DFT results

(111)-oriented TiN with O on every N site of the next growth layer and H attached to one of every three such O atoms, F atom (in C4HF5, which has no bond to the surface; bonded to C; F-C 1.32 Å; one of 4 alike) of reacted hexafluorobutadiene (split into C4HF5 (with H from the slab, with no bond to the surface) and HF (with H from the slab, with no bond to the surface)), adsorption density 1.08 nm⁻² / PBEsol ΔSCF on r2SCAN+rVV10 geometries (remark: not checked against measurements; an idealized termination; other products may be lower) / ΔE_B(F 1s) vs. C4F6(g) (F bound to C, 1.31 Å from its heavy neighbor) after adding the work function Φ of the adsorbate-free surface -3.62 eV
dehydrated amorphous SiO2 with strained, exposed Si sites and 1.4 free OH/nm², F atom (bonded to B; one of 3 alike) of intact adsorbed BF3, adsorption density 0.69 nm⁻² / HSE06 ΔSCF on r2SCAN+rVV10 geometries (remark: not checked against measurements; one small patch, and a learned potential made the glass; the surface is metastable, as it has a lower form; at best metastable, as a reacted form is lower) / F 1s core-level shift with respect to B-bound F in gaseous BF3 -3.56 eV
amorphous HfO2 with a surface OH density of 6.7 nm⁻², F atom (bonded to Hf of the surface) of reacted ClF3 (split into ClF (with no bond to the surface) and 2 × F (on Hf)), adsorption density 0.84 nm⁻² / HSE06 ΔSCF on r2SCAN+rVV10 geometries (remark: not checked against measurements; one small patch, and a learned potential made the glass; other products may be lower) / F 1s XPS chemical shift from gas-phase ClF3 (reference averaged over its chemically distinct F atoms bonded to Cl) -5.03 eV
wurtzite GaN (space group P63mc), F on N's site next to P on N's site, charge 0, atom: F with 3 Ga at 1.91 to 2.46 Å, part of the defect / HSE06 ΔSCF on r2SCAN geometries (remark: such values missed their lab check, which had only other elements) / F 1s BE shift referenced to the fluorine-on-nitrogen defect with charge +2 -1.85 eV
bare amorphous InGaZnO4, F atom (bonded to Xe, and to In of the surface) of intact adsorbed XeF2, coverage 0.86 per nm² / r2SCAN ΔSCF on r2SCAN+rVV10 geometries (remark: not checked against measurements; one small patch, and a learned potential made the glass; at best metastable, as a reacted form is lower; less sure, as electrons probably drifted into a level that the hole pulls down) / F 1s core-level shift with respect to Xe-bound F in gaseous XeF2 -0.31 eV / final-state contribution to the F 1s core-level shift relative to F bonded to Xe in gas-phase XeF2 -2.21 eV
Mo(110), with half a layer of O in threefold hollows (2×1), F atom (bonded to Mo, and to Mo of the surface) of intact adsorbed MoF6, coverage 0.89 per nm² / RPBE ΔSCF on r2SCAN+rVV10 geometries (remark: not checked against measurements; partly dissociated, with a bond stretched by over 18%; at best metastable, as a reacted form is lower; a bond of the surface opens) / F 1s binding energy plus the adsorbate-free surface's work function minus the 1s binding energy of F bonded to Mo in gaseous MoF6 -3.44 eV
bare, unpassivated (0001) surface of the α polymorph of Al2O3, F atom (bonded to W, and to Al of the surface; F-W 2.09 Å, F-surface Al 1.80 Å) of intact adsorbed WF6, adsorption density 0.73 nm⁻² / HSE06 ΔSCF on r2SCAN+rVV10 geometries (remark: not checked against measurements; partly dissociated, with a bond stretched by over 18%; at best metastable, as a reacted form is lower; a bond of the surface opens) / F 1s core-level shift with respect to W-bound F in gaseous WF6 -1.81 eV
dimerized Si(100) (2×1) with a monolayer of Cl, one on each dimer atom, F atom (bonded to Si of the surface; 1.4 Å below the adsorbate-free surface's top heavy atom) of reacted XeF2 (split into Xe (with no bond to the surface) and 2 × F (on Si)), adsorption density 0.85 nm⁻² / PBEsol ΔSCF on r2SCAN+rVV10 geometries (remark: not checked against measurements; other products may be lower) / F 1s core-level shift with respect to Xe-bound F in gaseous XeF2 -0.01 eV
bare (110) face of RuAl, F atom (bonded to B, and to Al of the surface) of intact adsorbed BF3, adsorption density 1.00 nm⁻² / RPBE ΔSCF on r2SCAN+rVV10 geometries (remark: not checked against measurements) / F 1s binding energy plus the adsorbate-free surface's work function minus the 1s binding energy of F bonded to B in gaseous BF3 -4.25 eV
pristine Ru(0001), F atom (bonded to C) of intact adsorbed CF2, adsorption density 0.99 nm⁻² / RPBE ΔSCF on r2SCAN+rVV10 geometries (remark: not checked against measurements) / F 1s binding energy plus the adsorbate-free surface's work function minus the 1s binding energy of F bonded to C in gaseous CF2 -4.93 eV
a-Si3N4 with 4.3 NH2 sites and 4.3 NH sites per nm² of surface, F atom (bonded to Si; F-Si 1.60 Å; one of 3 alike) of intact adsorbed SiF4, adsorption density 0.86 nm⁻² / r2SCAN ΔSCF on r2SCAN+rVV10 geometries (remark: not checked against measurements; one small patch, and a learned potential made the glass; the surface is metastable, as it has a lower form; at best metastable, as a reacted form is lower) / F 1s core-level shift with respect to Si-bound F in gaseous SiF4 -4.03 eV / initial-state term of ΔE_B(F 1s) relative to F attached to Si in SiF4 gas -2.10 eV / final-state contribution to the F 1s core-level shift relative to F bonded to Si in gas-phase SiF4 -1.93 eV
pristine Cu(111), F atom (bonded to C; F-C 1.35 Å; one of 2 alike) of intact adsorbed hexafluorobutadiene, adsorption density 1.14 nm⁻² / RPBE ΔSCF on r2SCAN+rVV10 geometries (remark: not checked against measurements) / ΔE_B(F 1s) vs. C4F6(g) (F bound to C, 1.35 Å from its heavy neighbor) after adding the work function Φ of the adsorbate-free surface -2.33 eV